Calculated properties

Calculations on interstitial Ag in monoclinic HfO2 [P21/c] (in its lowest form at each charge) with DD-r2SCAN (remark: the supercell may bias an open shell's anisotropy; not checked against measurements) yield a lowest principal value of the elastic dipole (positive if it expands the crystal) (charge +2, Fermi level at the valence band top) of 5.9 eV, a middle principal value of the elastic dipole (positive if it expands the crystal) (charge +2, Fermi level at the valence band top) of 17.4 eV and a highest principal value of the elastic dipole (positive if it expands the crystal) (charge +2, Fermi level at the valence band top) of 20.4 eV.